Simulation summary

DFT-r2SCAN predicts that the Cl_O defect in amorphous InGaZnO4 with a low mass density of 5.24 g cm⁻³ (charge +1, as a chloride ion, with Cl bonded to Ga at 2.28 Å, In at 2.84 Å) (remark: a learned potential made the glass) has a highest harmonic wavenumber of the defect with the host atoms frozen of 280 1/cm and a q_Bader of that Cl of -0.68 e.
DFT-r2SCAN predicts that Cl on O's site in amorphous In-Ga oxide (In:Ga = 1:2) (charge -1, as a chloride ion, with two electrons trapped near it, with Cl bonded to Ga at 2.36 Å, Ga at 2.38 Å, Ga at 2.50 Å) (remark: a learned potential made the glass) has a highest harmonic wavenumber of the defect with the host atoms frozen of 337 1/cm and a q_Bader of that Cl of -0.67 e.